DFT results

compound  space group  method  result
Mn2As (dimanganese arsenide)  Pm  r2SCAN meta-GGA  nearest-neighbour bond length d(Mn–As) 2.43 Å
Ir1 La1 O6 Sr2  R-3  r2SCAN meta-GGA  nearest-neighbour bond length d(Ir–O) 1.97 Å; nearest-neighbour bond length d(La–O) 2.36 Å; nearest-neighbour bond length d(Sr–O) 2.53 Å